Computed values

initially bare TiN(100), then modified (added H: 5.6 per nm²), recoil ejection of TiH from the surface, kick along the outward normal to the group TiH as a whole with ligands that it shared with its neighbours, which has 4 Ti-N and 3 H-Ti bonds to the surface and whose Ti lies 2.37 Å below the highest atom, 0.71 nm² cell at 0 K, one trajectory after a recoil of 9.044 eV by r2SCAN molecular dynamics -> backward pull on the TiH unit 97.67 fs into the trajectory 1.09 eV/Å, backward pull on the TiH unit 127.53 fs into the trajectory 0.54 eV/Å, backward pull on the TiH unit 161.4 fs into the trajectory 0.60 eV/Å